O_i point defect near the interface of a-HfO2 on a-In2O3 (2.3 Å into the amorphous In2O3 from interface 2, bonded to 1 In + 1 O at charge +2, bonded to 3 In at charge -2) was studied in HISS (remark: one site in one model; shallow levels aren't counted; the defect moves or rebonds away from this site; its depth differs with its charge), where its stable charge with the Fermi level at the VBM of amorphous In2O3 equals 2 e and its stable charge with the Fermi level at the CBM of amorphous In2O3 equals -2 e.